Simulation summary

formula	space group	case	functional	result
VNb₅N₃	Cm	under biaxial strain of +1.5% in the (001) plane	PET-MAD-S 1.6 (machine-learned potential)	E(ε) − E(0) 4.985 meV atom⁻¹; average in-plane stress (tensile positive) 4.059 GPa
Zn₂PbI₆	R3m	-	MACE-MPA-0+D3(BJ) (machine-learned potential)	min. optical phonon freq. at Γ (imag. as negative) 15.48 1/cm
InGa2Bi3	P3m1	+0.8% biaxial strain in the (0001) plane	PBEsol	lattice parameter a 4.597 angstrom; lattice parameter c 11.18 angstrom; crystallographic density Dx 7.150 g/cc; average nearest-neighbor distance ⟨dNN⟩ 2.773 angstrom; shortest Bi–neighbor distance in the first coordination shell 2.740 angstrom; maximum first-shell bond length around bismuth 2.904 angstrom
ilmenite-type SnMgO₃	-	-	rigid-ion Morse (force field)	bulk modulus K 150 GPa